First-principles data

formula & space group & case & functional & shear modulus [GPa] & E-modulus [GPa] \\
\hline
In2AlN3 & P63mc & no spin & r2SCAN & 68.7 & 180 \\
CuCrZrSe4 & P4122 & - & r2SCAN & 30 & 80 \\
InZr4N3 & P63/mmc & - & r2SCAN & 113 & 281 \\
Er3Co2Ge4 & C2/m & - & r2SCAN & 62 & 155 \\
HfZr4N5 & I4/m & - & r2SCAN & 158 & 396 \\
Mg2FeO2(BO3) ludwigite & - & - & r2SCAN+U & 89 & 228 \\
BaAl4S7 & Pmn21 & - & r2SCAN+rVV10 & 23 & 57 \\
Y5AsSe4 & Immm & - & r2SCAN & 42 & 107 \\
RbKS & Pnma & - & r2SCAN+rVV10 & 10 & 27 \\
double perovskite Nd2NiMnO6 & - & - & r2SCAN+U & 85 & 220 \\
Ba3AlSb3 & Cmce & - & r2SCAN & 17 & 44 \\
HfFe3B2 & P6/mmm & - & r2SCAN & 130 & 329 \\
Nb5Te4 & I4/m & - & r2SCAN & 42 & 107 \\
CuCrSnTe4 & Imma & - & r2SCAN & 23 & 61 \\
RbNaO & P4/nmm & - & r2SCAN & 18 & 47 \\
PN5S3F2 & R3m & - & r2SCAN+rVV10 & 8 & 20 \\